Compound; Case; Theory; Remark; Result
Sn-substituted InAlP2 (P-4m2, 6.25% of Al atoms replaced, dopant density 6.8×10²⁰ cm⁻³); ordered alloy, periodic dopants (q = 0, site sym. -42m), undoped r2SCAN cell; r²SCAN; not checked against measurements; "mean nearest-neighbor distance of Sn 2.610 Å; displacement of Sn from the lattice site 0.00 Å; magnetic moment per dopant 0.93 μB; mean nearest-neighbor distance of the replaced atom in the undoped host 2.389 Å"
Sn-doped AlN (P63mc, 1.39% of Al sites substituted, 6.7×10²⁰ cm⁻³); neutral dopants in a periodic supercell, lattice constants fixed at the undoped r2SCAN values, 3m site symmetry; r²SCAN; not checked against measurements; "mean nearest-neighbor distance of Sn 2.153 Å; shortest nearest-neighbor distance of Sn 2.127 Å; longest nearest-neighbor distance of Sn 2.232 Å; displacement of Sn from the lattice site 0.05 Å; magnetic moment per dopant 1 μB; mean nearest-neighbor distance of the replaced atom in the undoped host 1.891 Å"